According to HSE06, a boron substitutional on aluminum neighboring an yttrium substitutional on aluminum in wurtzite AlN (charge +1, spin 1/2, about Cs symmetry, nucleus: Al with 4 N at 1.85 to 1.91 Å, 1.91 Å from the atom with the most spin, mean of 2 alike) (remark: the sign means little, as η is near 1) has a quadrupole coupling eQVzz/h of ²⁷Al of 5.18 MHz and a field-gradient asymmetry η of 0.95.
According to HSE06, a carbon substitutional on oxygen neighboring an yttrium substitutional on aluminum in α-Al2O3 (space group R-3c, #167) (charge 0, spin 1, about C1 symmetry, nucleus: Al with 5 O at 1.85 to 2.03 Å and 1 C at 1.93 Å, 1.93 Å from the atom with the most spin) has a quadrupole coupling eQVzz/h of ²⁷Al of -11.9 MHz, a field-gradient asymmetry η of 0.35, a net spin on the atom (in its Voronoi cell) of 0.011 electrons, a net s spin on the atom (in its PAW sphere) of -0.005 electrons, a net p spin on the atom (in its PAW sphere) of -0.004 electrons and a net d spin on the atom (in its PAW sphere) of 0.006 electrons.